{"formula": "thortveitite-type O₇V₂Zn₂", "xc": "r2SCAN meta-GGA", "a-axis length [angstrom]": 6.500, "b lattice parameter [angstrom]": 8.498, "c [angstrom]": 4.986, "lattice angle β of the conventional cell [degrees]": 104.5}
{"formula": "AcHgIO₆", "sg": "P312", "case": "neutral interstitial hydrogen atom, 27-atom cell, from the pure elements", "xc": "DFT (PBEsol)", "formation enthalpy [eV]": 1.8}
{"formula": "SrRhSn", "sg": "P4/nmm", "case": "(100) surface, 6.7 Å film", "xc": "DFT (PBEsol)", "electron work function [eV]": 2.9}
{"formula": "FeTi₂ (110)", "sg": "I4/mmm", "case": "10.4 Å film", "xc": "rMS-RPBEl", "electron work function [eV]": 4.0}
{"formula": "B₆MoZr₂ (101̄0)", "sg": "P6/mmm", "case": "18.6 Å film", "xc": "HSE06 hybrid DFT", "density of electronic states g(E) within roughly 0.2 eV on either side of the Fermi level [states/eV per atom]": 0.237}
{"formula": "KNaO", "sg": "P3m1", "xc": "DFT (PBEsol)", "ρ [g/cc]": 2.166, "mean nearest-neighbour distance [angstrom]": 2.402, "average bond length from Na to its 3 closest atoms [angstrom]": 2.292, "average bond length from K to its 3 closest atoms [angstrom]": 2.623}
{"formula": "MoP₂", "sg": "Cmc2₁", "case": "titanium-for-molybdenum substitution, 1 in 12", "xc": "r2SCAN meta-GGA", "a-axis length [angstrom]": 3.180, "b lattice parameter [angstrom]": 11.20, "c [angstrom]": 4.997, "mean distance between the dopant and its 7 nearest neighbours [angstrom]": 2.516, "relative change in mean atomic volume [%]": 0.481}
{"formula": "RbCrSe2", "sg": "R3m", "xc": "r2SCAN meta-GGA", "magnetic moment [μ_B/atom]": 0.8}
{"formula": "AgAu₂Sn₄ (101̄1)", "sg": "R3̄m", "case": "7.8 Å film", "xc": "DFT (PBEsol)", "remark": "doubtful: this method may have relaxed the cell to another structure than the given one", "surface formation energy [J/m2]": 0.6}
{"formula": "NbMo2RuN4", "sg": "P3m1", "case": "neutral Nb vacancy, 32-atom cell, from the pure elements", "xc": "optB88-vdW", "remark": "doubtful: it includes the strain energy of another functional's geometry", "formation enthalpy [eV]": 2.6}
{"formula": "GaRu₃Ti₂ (101̄0)", "sg": "P3̄m1", "case": "7.4 Å film", "xc": "MS-B86bl", "density of electronic states g(E) within roughly 0.2 eV on either side of the Fermi level [states/eV per atom]": 0.558}
{"formula": "Al₅Ga₂InN₈", "sg": "C222", "xc": "N12", "E_onset (α = 10 μm⁻¹) [eV]": 3.964, "optical reflectivity at a wavelength of 589 nm [%]": 16.55, "optical constant n at 589 nm": 2.372, "imaginary refractive index (589 nm)": 0.000, "optical constant n at 193 nm": 2.792, "imaginary refractive index (193 nm)": 1.370}
{"formula": "AgI₄Li₂Na", "sg": "Aem2", "xc": "HSE06 hybrid DFT", "formation energy [eV atom⁻¹]": -1.2}
{"formula": "Hf5CuPb3", "sg": "P63/mcm", "case": "Sb substituting for Pb, 1 in 12", "xc": "DFT (PBEsol)", "density of electronic states g(E) within roughly 0.4 eV on either side of the Fermi level [states/eV per atom]": 0.700}
{"formula": "BaInPt₂ (112̄0)", "sg": "P6₃/mmc", "case": "11.6 Å film", "xc": "r2SCAN meta-GGA", "remark": "doubtful", "density of electronic states g(E) within roughly 0.2 eV on either side of the Fermi level [states/eV per atom]": 0.496}
{"formula": "CrIr (100)", "sg": "Pmma", "case": "12.5 Å film", "xc": "rMS-RPBEl", "electron work function [eV]": 4.8}